Calculated properties

According to r2SCAN meta-GGA, cubic P1 Rh1 S1 [No. 198] has an electronic dielectric permittivity ε_el (r2SCAN meta-GGA) of 15.60.